Relaxed structures from a DFT study of N on O's site near the interface of amorphous HfO2 on amorphous InGaZn4O7

They can include metastable forms and reference structures, such as a clean host or a free molecule. Learned potentials proposed many of the starting structures, and made any amorphous part.

A periodic cell (Ga22Hf80In22NO313Zn88, charge +2, net moment 1 μB), relaxed in HSE06:
526
Lattice="11 11 0 -11 11 0 0 0 26.5684" pbc="T T T"
O -6.605 8.584 0.087
O 4.365 8.582 0.136
O -0.046 7.074 0.519
O -0.046 18.074 0.542
O 2.944 6.447 0.626
O 2.939 17.445 0.628
In 1.489 2.48 0.787
O -4.217 8.926 0.889
O 6.748 8.921 0.907
O -1.281 9.451 0.903
In 1.467 13.447 0.902
O -1.3 20.455 0.872
Zn -3.715 7.052 1.03
Zn 0.147 21.747 0.995
Zn 0.171 10.743 1.097
Zn -3.65 18.06 1.09
O -4.864 5.504 1.313
Zn -8.175 8.346 1.346
O -4.825 16.511 1.306
O 1.292 4.432 1.413
Zn 2.824 8.329 1.391
Zn -5.075 12.745 1.366
Zn 5.842 12.73 1.435
O -9.156 9.94 1.48
In -3.017 10.474 1.542
O -5.842 10.939 1.481
O 1.304 15.425 1.474
In 7.964 10.448 1.555
O 5.1 10.919 1.557
O 1.81 9.881 1.677
Zn 4.431 6.023 1.923
Zn 4.369 16.963 1.936
O -0.131 1.537 1.959
Zn -0.803 7.895 2.131
Zn -7.681 11.033 2.114
O -0.131 12.523 2.089
Zn -0.834 18.869 2.168
Zn 3.285 10.992 2.289
O -3.192 12.36 2.32
O 7.778 12.352 2.302
Zn -5.499 9.14 2.436
O -8.37 12.837 2.418
O -2.151 4.012 2.54
Zn 5.524 9.098 2.48
O 2.588 12.802 2.559
O -5.559 14.166 2.555
O 5.346 14.186 2.598
Ga -1.708 2.261 2.683
Zn -4.134 4.302 2.669
O -2.543 7.136 2.743
Zn -4.068 15.33 2.683
O -6.795 7.788 2.792
Ga -1.704 13.258 2.832
O -2.097 15.025 2.761
O -2.568 18.18 2.776
O 4.2 7.787 2.886
Zn 1.543 5.136 3.136
Zn 1.434 16.098 3.238
O 3.498 5.378 3.567
O 0.15 6.464 3.565
O -3.988 9.888 3.552
O 7.019 9.89 3.582
O 3.421 16.402 3.619
Zn 0.988 1.811 3.651
In -7.24 14.17 3.661
O 0.089 17.438 3.688
Zn 0.951 12.754 3.835
In 3.704 14.167 3.776
In -1.87 5.534 3.915
O -0.749 20.11 3.907
O -0.798 9.099 3.989
O -7.021 10.553 3.991
In -1.963 16.643 4.144
Zn -2.85 8.493 4.198
O 3.936 10.574 4.165
O -1.033 1.827 4.427
O 1.74 3.489 4.37
Zn 8.204 8.591 4.376
Zn -5.215 11.208 4.379
Zn 5.773 11.156 4.428
O 1.696 14.477 4.489
Ga 3.598 18.092 4.467
O -3.84 4.879 4.581
Ga 3.663 6.999 4.574
O -1.078 12.739 4.577
O -3.947 15.896 4.598
O 2.151 19.33 4.578
Ga 0.408 7.882 4.72
Zn 10.142 10.886 4.684
O 2.193 8.296 4.769
Ga 0.373 18.89 4.786
Zn -0.921 10.802 4.956
O -5.986 13.075 5.005
Ga -8.31 10.029 5.118
O -9.744 11.306 5.07
O 5.04 13.064 5.054
Ga 2.707 9.997 5.321
O 1.234 11.234 5.293
Zn -4.645 14.374 5.468
Zn 6.401 14.356 5.477
O -6.045 7.425 5.64
O -0.973 4.865 5.698
O -2.719 18.155 5.673
O -2.934 7.336 5.805
O 5.009 7.413 5.77
Zn 1.1 4.608 5.854
Zn -4.615 6.143 5.931
O -0.98 15.879 5.897
Zn -1.421 2.956 6.02
Zn 0.998 15.585 5.978
O 8.94 10.416 6.113
Zn -1.43 13.984 6.114
Zn -4.484 17.153 6.085
O 2.473 5.96 6.184
O -2.206 10.437 6.337
O 6.033 10.841 6.434
O -5.021 10.912 6.396
O 2.245 17.012 6.362
N -0.134 7.606 6.543
Ga 1.176 1.343 6.628
O 0.04 18.906 6.585
Zn -5.817 9.06 6.664
Zn -6.372 12.366 6.743
O 7.797 13.408 6.681
O -7.755 9.577 6.846
Zn 4.683 12.31 6.778
O -3.255 13.481 6.789
O 5.359 15.56 6.829
O 0.449 2.994 6.902
Zn 5.422 8.978 6.873
Ga 7.729 11.511 6.92
Ga 1.232 12.206 6.889
O -5.591 15.499 6.871
Ga -3.395 11.625 7.047
O 0.394 13.806 7.03
Zn -2.887 8.804 7.13
O 3.276 9.505 7.067
In -1.621 6.207 7.235
In -1.541 17.53 7.337
Zn 2.608 7.613 7.375
O 0.666 8.128 7.444
O -8.17 12.182 7.409
Zn 3.674 16.288 7.445
Zn -0.82 20.553 7.39
Zn 3.733 5.148 7.469
O 2.946 12.186 7.596
Zn 1.872 18.562 7.605
O 0.15 0.283 7.725
O -3.389 5.478 8.008
O -3.377 16.576 8.01
O 0.724 10.936 8.148
O -4.651 8.488 8.195
In -4.387 14.716 8.44
In 6.552 14.714 8.439
O 6.34 8.387 8.482
Ga -8.381 10.476 8.455
O -5.785 13.112 8.468
O 5.324 13.07 8.48
Zn 0.647 3.879 8.735
Ga 2.676 10.466 8.71
O 7.818 11.276 8.734
O -0.325 16.504 8.737
O -0.408 5.485 8.762
O 3.718 6.812 8.752
O -2.036 8.229 8.816
Zn 0.631 14.807 8.779
O 3.472 17.888 8.82
O -1.583 19.382 8.789
O 1.46 20.073 8.838
O 2.606 4.161 8.913
O -3.334 11.326 8.855
O 2.603 15.153 8.904
Zn -7.712 13.355 9.209
Zn 3.418 13.42 9.224
Zn -6.437 8.373 9.335
In -0.101 8.862 9.38
Zn 5.952 11.522 9.419
Ga 0.261 0.932 9.454
In -4.179 6.53 9.585
O -6.83 10.264 9.555
O 4.395 10.351 9.604
Zn -5.37 11.645 9.599
In -4.248 17.544 9.63
O -0.3 2.597 9.833
Zn 4.595 8.373 9.752
O 1.983 9.045 9.77
O -8.943 11.78 9.838
Ga 0.428 11.804 9.784
In 7.776 9.367 9.879
O -0.206 13.468 9.927
In -3.485 9.47 9.996
O 5.396 15.982 9.979
O -5.575 15.929 10.07
O 2.222 11.788 10.23
In -0.036 19.954 10.324
In 3.425 5.513 10.421
O 10.142 10.895 10.404
O -3.614 14.197 10.421
O 7.439 14.191 10.404
In 3.314 16.511 10.428
Ga -0.817 5.981 10.458
O -0.696 10.568 10.454
Zn -2.849 12.416 10.533
Zn 8.328 12.425 10.455
Ga -0.698 16.946 10.455
O -5.047 8.017 10.715
O 0.132 7.437 10.913
O -2.534 17.165 10.871
O -2.633 6.129 10.955
O 6.284 8.081 10.996
O -6.941 13.137 11.039
O 4.175 13.35 11.05
O 0.59 18.117 11.031
O 6.969 11.066 11.091
O -4.319 11.186 11.131
Zn -5.403 14.351 11.379
Zn 5.693 14.511 11.377
O 3.778 7.368 11.51
Zn 1.914 7.971 11.514
In -7.622 10.989 11.546
In 3.853 11.287 11.487
O -1.96 19.905 11.546
Zn -2.526 4.288 11.693
O -0.496 4.648 11.711
Zn -2.564 15.348 11.652
O -0.557 15.586 11.718
Zn -0.193 2.702 11.785
O -2.649 9.087 11.808
O -9.369 9.838 11.935
Zn -0.233 13.678 11.881
O 2.45 4.763 12.125
O 2.312 15.636 12.08
O 3.731 17.895 12.079
Zn -1.486 10.534 12.2
Zn 2.09 18.988 12.154
Zn 9.51 10.68 12.271
O -1.879 12.553 12.27
O 9.141 12.667 12.32
Zn -8.233 13.724 12.401
Ga -5.799 7.943 12.492
Zn 2.753 13.731 12.458
Zn -2.746 18.435 12.534
Zn -2.69 7.384 12.604
Ga 5.159 8.038 12.62
O -6.265 9.704 12.583
O 4.804 9.877 12.642
O 1.057 1.894 12.977
Zn -4.572 10.731 12.985
Zn 6.548 10.819 12.967
Zn 0.593 16.515 13.048
Zn 0.603 5.587 13.082
O 1.013 12.946 13.145
O -5.818 14.997 13.183
O 5.214 15.088 13.174
O 6.5 7.004 13.438
O -4.491 7.057 13.434
O 1.512 7.411 13.395
O 3.77 12.101 13.422
O -7.219 11.928 13.46
O -2.767 4.154 13.606
O -2.779 15.083 13.559
Zn 3.558 16.221 13.552
Zn -9.912 10.914 13.717
Zn 3.539 4.986 13.782
O -1.365 6.694 13.841
O -4.424 12.606 13.824
O 6.619 12.656 13.798
Ga -2.703 13.248 13.844
O 1.389 18.195 13.755
O -0.727 10.041 13.873
Ga 8.34 13.325 13.901
O -1.483 17.702 13.88
O -0.755 21.032 13.921
Zn -4.473 16.07 13.996
Zn -4.477 5.122 14.074
Zn 0.833 11.215 14.099
Zn -0.184 8.191 14.192
O 7.246 9.571 14.266
Zn -0.272 19.148 14.33
O 2.967 3.167 14.403
O -3.849 9.632 14.43
O 3.051 14.308 14.463
O 0.002 4.37 14.62
O 4.512 8.242 14.571
Zn -6.885 10.274 14.636
Zn 4.06 10.383 14.581
Hf -6.156 13.214 14.7
Hf 4.901 13.333 14.681
O -0.003 15.399 14.672
O -6.463 8.286 14.834
O -8.801 9.786 14.914
O 2.134 9.93 14.864
Hf 1.129 2.732 15.009
Hf 1.254 13.927 15.131
Hf 2.545 7.81 15.219
O -1.695 12.493 15.173
O 9.379 12.593 15.217
Hf -1.665 5.328 15.365
O 3.038 5.85 15.425
Hf -2.198 10.308 15.441
Hf 8.781 10.335 15.413
Hf -1.709 16.311 15.357
O 3.153 16.851 15.364
Hf 2.572 18.789 15.408
Hf -4.472 7.913 15.547
Hf 6.55 7.857 15.507
O -10.008 11.903 15.625
O -3.716 16.904 15.625
O -3.673 5.983 15.651
O 0.978 12.134 15.873
O 0.651 7.734 15.958
O -6.164 11.696 16.046
O 4.783 11.752 15.984
O -5.917 14.822 16.001
O 5.253 14.858 15.997
O 0.641 18.953 16.149
O -2.51 19.354 16.125
O -2.445 8.366 16.151
O -2.771 14.776 16.216
O -2.739 3.827 16.253
O -0.547 9.965 16.548
O 7.557 11.508 16.523
O -3.35 11.399 16.675
O -0.737 21.007 16.665
O 1.847 3.379 16.803
O 5.87 9.133 16.94
Hf -9.677 10.312 16.899
O 1.959 14.51 16.925
O -5.687 6.507 17.032
O 5.365 6.578 16.964
O 2.949 8.796 17.016
Hf 1.451 10.374 16.963
Hf 3.382 4.72 17.146
O -5.06 9.063 17.108
Hf 3.539 15.818 17.069
O -1.155 6.032 17.166
O -8.112 8.79 17.208
Hf -2.196 13.094 17.202
Hf 8.769 13.111 17.232
O -1.181 17.032 17.152
Hf -4.341 4.742 17.404
Hf -0.754 8.025 17.437
Hf -4.394 15.685 17.354
Hf -0.857 19.029 17.505
Hf 5.86 11.097 17.644
Hf -5.122 11.063 17.715
O -0.722 14.499 18.041
O -0.736 3.528 18.079
Hf 4.474 7.941 18.12
O -9.036 11.735 18.093
Hf -6.536 7.942 18.2
O 2.064 11.767 18.199
O -0.837 1.046 18.298
O -0.843 11.987 18.32
O -3.748 13.792 18.282
O 7.263 13.883 18.324
O 3.007 6.29 18.376
O 2.984 17.25 18.358
Hf 0.916 2.332 18.522
O 0.599 9.28 18.546
Hf 0.945 13.346 18.549
O -6.118 15.259 18.473
O 4.911 15.251 18.49
O -3.343 16.768 18.718
O 0.361 20.397 18.659
O -3.298 5.874 18.766
O -2.09 8.647 18.941
O 4.692 9.904 18.898
O -2.242 19.666 18.92
O -6.314 9.903 18.962
O 7.485 11.282 18.988
O -3.585 11.204 19.122
O 2.319 3.834 19.203
Hf -1.413 5.138 19.204
O -5.896 12.49 19.231
O 5.106 12.5 19.198
Hf -1.471 16.097 19.191
O 0.282 6.802 19.313
O 0.285 17.856 19.322
O 2.263 14.778 19.392
Hf -1.706 10.623 19.602
Hf 9.355 10.61 19.561
O -5.368 7.429 19.822
O 5.616 7.467 19.808
Hf 1.824 5.662 20.133
Hf -6.819 14.226 20.077
Hf 4.172 14.235 20.078
Hf 1.819 16.675 20.117
Hf -3.318 7.674 20.252
Hf 7.647 7.715 20.301
Hf -3.829 12.973 20.324
Hf 7.187 12.983 20.304
O -2.363 14.599 20.34
O -2.363 3.642 20.385
Hf 1.073 8.766 20.39
Hf 1.067 19.779 20.402
O 0.605 2.003 20.507
Hf 4.344 10.97 20.524
O 0.587 12.983 20.525
O -8.617 10.326 20.59
O 2.392 10.294 20.597
Hf -6.658 10.965 20.575
O -0.063 4.665 20.75
O 2.693 7.544 20.733
O -0.105 15.679 20.744
O 2.728 18.573 20.664
O 8.96 12.119 20.83
O -2.024 6.395 20.947
O -2.059 12.112 20.88
O -2.056 17.391 20.913
O -0.152 10.311 21.013
O -5.112 14.421 21.096
O 5.88 14.396 21.115
O -0.149 21.336 21.052
O 3.548 4.951 21.219
O -7.683 12.678 21.153
O 3.328 12.653 21.171
O 3.606 16.043 21.198
O -2.674 9.498 21.29
O 8.333 9.512 21.279
O 6.143 11.507 21.412
O -4.876 11.526 21.476
Hf -1.018 2.731 21.563
Hf -1.022 13.727 21.581
Hf -6.308 7.329 21.657
Hf 4.685 7.37 21.663
Hf -9.437 11.74 21.832
Hf 1.57 11.722 21.832
O -6.282 9.404 21.871
O 4.704 9.437 21.854
O -4.285 7.934 22.129
O -0.047 7.937 22.056
O -0.068 18.954 22.056
O 6.694 7.984 22.163
O 1.392 5.874 22.337
O 1.387 16.904 22.304
Hf -0.806 5.877 22.487
Hf -0.811 16.882 22.457
O 5.74 5.879 22.634
O -5.254 5.856 22.675
Hf -4.399 9.991 22.682
Hf 6.556 10.038 22.714
O -3.159 13.534 22.661
O 7.839 13.502 22.675
Hf -1.106 9.824 22.843
Hf -1.127 20.849 22.849
O 1.679 3.152 22.902
O -0.165 12.141 22.942
O -0.185 1.113 22.95
O -9.415 9.683 22.984
O 1.541 9.707 22.993
O 1.738 14.236 22.987
Hf 6.527 15.03 22.973
Hf -4.48 15.059 22.968
Hf 2.898 4.576 23.139
Hf 2.958 15.669 23.13
O -0.722 3.91 23.204
O -0.71 14.928 23.202
O -2.733 5.446 23.44
O 3.587 7.328 23.367
Hf 1.556 7.673 23.428
O -2.743 16.469 23.426
O 3.559 18.229 23.353
Hf 1.528 18.675 23.439
O -2.719 10.842 23.553
O 8.258 10.853 23.566
O -6.396 14.447 23.608
O 4.605 14.458 23.647
O -8.596 11.931 23.744
O -2.146 8.21 23.755
O 2.345 11.965 23.778
O -2.17 19.241 23.78
Hf -3.9 7.043 24.067
Hf -3.899 18.065 24.088
O -5.279 11.57 24.245
O 5.699 11.566 24.228
Hf 0.487 2.439 24.477
O -0.026 6.694 24.467
O -4.923 8.868 24.472
O 6.02 8.866 24.507
Hf 0.524 13.455 24.502
O -0.042 17.697 24.462
Hf -3.247 12.475 24.624
Hf 7.728 12.471 24.655
O -0.233 20.652 24.746
O 2.469 5.666 24.819
O -0.265 9.668 24.758
Hf -6.938 12.838 24.829
Zn -1.893 4.108 24.897
Hf 4.024 12.856 24.859
Zn -1.884 15.114 24.885
O 2.449 16.631 24.856
Hf -9.165 10.4 24.958
Hf 1.797 10.408 24.974
O -3.838 14.544 24.956
O 7.156 14.537 24.969
O -1.49 2.065 25.125
O -1.469 13.069 25.097
O 5.594 6.093 25.248
O -5.4 6.099 25.265
O 2.121 8.396 25.262
O 2.148 19.387 25.253
Hf -7.103 7.119 25.446
Hf 3.913 7.145 25.44
O 2.372 2.902 25.512
Hf -1.148 8.058 25.616
O 2.362 13.856 25.633
Hf -1.146 19.06 25.627
O -0.035 4.085 25.715
O -0.045 15.082 25.739
O -7.349 10.994 25.751
O 3.629 10.986 25.751
O -2.805 6.961 25.886
O -2.81 17.973 25.898
O 0.822 0.861 26.01
Hf -5.447 10.157 26.025
Hf 5.519 10.152 26.061
O 0.809 11.829 26.089
Zn -5.112 15.369 26.249
Zn 5.874 15.358 26.242
Hf 1.091 5.611 26.35
O -3.73 11.377 26.311
O 7.234 11.353 26.322
O -5.932 13.585 26.364
O 5.081 13.559 26.384
Hf 1.083 16.586 26.402
